Within ωB97M-V//ωB97X-D3(BJ), gaseous AuBr (name: gold monobromide) (remark: not checked against measurements) is found to have a vertical first electron affinity of 1.89 eV, an AEA of 2.02 eV and a vertical electron detachment energy of the anion of 2.20 eV.
Within ωB97M-V//ωB97X-D3(BJ), gaseous MoCl2Br3 (name: tribromodichloromolybdenum) (remark: not checked against measurements) is found to have a vertical first electron affinity of 3.78 eV, an AEA of 4.46 eV and a vertical electron detachment energy of the anion of 4.55 eV.
gaseous VO2F (name: fluorodioxovanadium) was studied in CCSD(T)//ωB97X-D3(BJ) (remark: not checked against measurements), where its vertical first electron affinity equals 2.24 eV and its AEA equals 2.67 eV.
gaseous RuO2F (name: fluorodioxoruthenium) was studied in r²SCAN-D4//ωB97X-D3(BJ) (remark: not checked against measurements), where its vertical first electron affinity equals 2.45 eV, its AEA equals 2.76 eV and its vertical electron detachment energy of the anion equals 2.88 eV.